* free-standing (010) slab of nonpolar orthorhombic (Pbcn) Hf0.5Zr0.5O2 with 6 cation layers, indexed using lattice parameters 4.9, 5.7 and 5.2 Å, alternating planes of hafnium and zirconium, uptake of 2 H2O per 26 Å² cell on each face: r2SCAN+rVV10 (remark: this method missed its lab check; the bare film is only metastable; it may have no barrier to the lower form; only metastable) energy change from the bare film (per H2O taken up, negative if favorable) -1.366 eV
* α-quartz SiO2 (P3221), vacancy of O next to a vacancy of O, net spin 1 μB at charge +1 and 0 μB at charge 0, in a metastable form at charge +1: HISS (remark: one charge is never the lowest (negative U)) mass-weighted displacement ΔQ between the charge states (+1/0) 2.53 amu^½ Å, largest displacement of an atom between the charge states (+1/0) 0.26 Å
* β-Si3N4(0001) terminated with 6.0 OH nm⁻² and 6.0 NH nm⁻², ordered monolayer of the silanetriol C7H10O3Si (O-H* + R-Si(OH)3 → O-Si(OH)2R* + H2O, R = benzyl), packing density 2 molecules/nm², 1 per supercell: BEEF-vdW on rev-vdW-DF2 geometries (remark: this kind of calculation missed its lab check; such changes were mostly too negative; the silanes aren't cross-linked) change in work function on coating (the step in the vacuum level, with no band bending) -0.78 eV
* reaction 10 Ti(CH3)Cl3(g) + Si2Cl6(g) + 5 H2(g) → TiSi2(s) + 9 TiCl4(g) + 10 CH4(g): ωB97M-V with measured sublimation enthalpies and rev-vdW-DF2's formation energy of the solid (remark: this method missed its lab check) reaction enthalpy at 298 K -9.28 eV
* dissociation of adsorbed H2O2 into 2 adsorbed OH on Mo(110) at an acac precoverage of 2.3 nm⁻², 1.75 nm² cell, acac: acetylacetonate: r2SCAN+rVV10//rev-vdW-DF2 (remark: the same calculation in rev-vdW-DF2 missed its lab check on clean surfaces' barriers; the layer rearranges into a lower form than its reference; the layer has a lower arrangement that the search missed; no saddle, as the path falls straight to the products; a reactant or product has no intact minimum) energy of the proposed path's top above the separately adsorbed products 5.18 eV
* CoAl (cobalt monoaluminide) (Pm-3m, #221), atomic site-swapping disorder, order parameter η = 0.00 (η = 1 ordered, η = 0 random), parallel initial spins, ions fixed at their sites, isotropic average over directions: PBEsol + Kubo-Greenwood (remark: not checked against measurements; the lattice partly rebuilt itself on relaxing; a cell changed shape, which a film might not allow) residual resistivity of one spin channel alone (spin parallel to the starting moments) 240 μΩ cm, residual resistivity of one spin channel alone (spin antiparallel to the starting moments) 400 μΩ cm
* Ge (germanium), defect pair of a substitutional S impurity and a substitutional Ga impurity (S(Ge)–Ga(Ge)), net spin moment: 0 μB for charge +1, 1 μB for charge 0: HSE (remark: depends on the cell's size; such barriers missed their lab check, and real ones can be far lower) Marcus capture barrier (electron capture at charge +1) 0.22 eV, classical capture barrier from the configuration-coordinate curves (hole capture at charge 0) 1.41 eV, Marcus capture barrier (hole capture at charge 0) 2.24 eV
* gaseous MgCp2(OH2), name: aquabis(cyclopentadienyl)magnesium: binary-encounter-Bethe (BEB) theory on G0W0 levels//ωB97X-D3(BJ) (remark: not checked against measurements) total electron-impact ionization cross section at 50 eV 29.4 Å², total electron-impact ionization cross section at 70 eV 30.5 Å², total electron-impact ionization cross section at 100 eV 29.3 Å², total electron-impact ionization cross section at 200 eV 22.8 Å², total electron-impact ionization cross section at 500 eV 13.2 Å², total electron-impact ionization cross section at 1000 eV 7.99 Å²
* Ti (P63/mmc), free-standing 1.11 nm thick (10-11) film, 10 atomic layers, both faces Ti-terminated and cut 0.37 Å above the next layer, 300 K, current along [1-210]: PBEsol on rescaled r2SCAN geometries (remark: not checked against measurements; functionals differ widely on its moments) ballistic conductance per width 8.38 G₀/nm, ballistic conductance per cross-sectional area 0.590 ×10¹⁵ S/m², ratio to the bulk's ballistic conductance per area 0.904, ratio to the bulk's conductivity (at the same constant relaxation time) 0.483, share of the ballistic conductance in the better-conducting spin channel 50 %
* H-terminated Si0.5Ge0.5(100)-(2×1) with one H per dimer atom, etch step (*Ge)(*Si)(*SiH)GeH + Cl2(g) → (*Ge)(*SiH)GeHCl + *SiCl (Cl2 breaking the Ge-Si back bond), Ge bound before reaction to one H (1.54 Å), two Si (2.40 and 2.46 Å) and another Ge (2.44 Å), of which the 2.40 Å bond breaks, 1.22 nm² in-plane cell: r2SCAN+rVV10 (remark: one random arrangement of the alloy) change in the cell's outward dipole (after the step, with any gaseous product gone, from the surface before the step) -0.30 e Å
* 4H-carborundum, defect pair of a substitutional Ga impurity at the Si site and a substitutional F impurity at the C site (Ga(Si)–F(C)), 4H polytype, charge 0, on the Si site with 4 C at 1.89 to 1.90 Å and the C site with 4 Si at 1.89 Å, atom: C with 3 Si at 1.85 to 1.87 Å and 1 Ga at 1.95 Å, 2.0 Å from the defect: HSE06 ΔSCF on r2SCAN geometries (remark: such values missed their lab check) core-level C 1s binding-energy shift (relative to the same site in the perfect crystal) -0.21 eV, core-level C 1s binding-energy shift (relative to the mean over C's sites in the perfect crystal) -0.23 eV
* amorphous indium gallium zinc oxide with an atomic ratio of In:Ga:Zn = 1:4:1, O atom (bonded to 1 In and 2 Ga; 3.32 Å from the defect) at interstitial H (charge +1; as a hydroxyl; nearest metals Zn at 2.4 Å, Ga at 2.5 Å, Ga at 2.5 Å, In at 2.7 Å and In at 2.8 Å): r²SCAN (remark: such values missed their lab check; a learned potential made the glass) quadrupole coupling C_Q of ¹⁷O 5.29 MHz, field-gradient asymmetry η 0.46